DFT results

r2SCAN+rVV10 predicts that MoO2Br2 in Cc has a net magnetic moment of 0.0 μB per atom.
r2SCAN+rVV10 predicts that BaBr2MoO3 in Cm has a net magnetic moment of 0.0 μB per atom.
r2SCAN+U gives FeNaO5P in P1 a net magnetic moment of 0.0 μB per atom.
DFT-PBE predicts that Li3RuO4 in P2/c has a net magnetic moment of 0.0 μB per atom.
DFT-r2SCAN predicts that LuNiGa in Pnma has a net magnetic moment of 0.0 μB per atom.
r2SCAN+D4 gives lithium hexahydroxyplatinate in P-3 a net magnetic moment of 0.0 μB per atom.
DFT-r2SCAN predicts that Mg3(O2)4 in R-3m (remark: the magnetic order is undecided) has a net magnetic moment of 0.0 μB per atom.
DFT-HSE06 predicts that LiAuO2 in Pmna has a net magnetic moment of 0.0 μB per atom.
DFT-r2SCAN gives AsLaMoO in P4/nmm a net magnetic moment of 0.0 μB per atom.
DFT-r2SCAN gives C5Ni3Sr4 in C2/m a net magnetic moment of 0.0 μB per atom.
DFT-r2SCAN gives PuNiGa in P-62m a net magnetic moment of 0.0 μB per atom.
r2SCAN+rVV10 predicts that LiCaC2N in P63mc has a net magnetic moment of 0.0 μB per atom.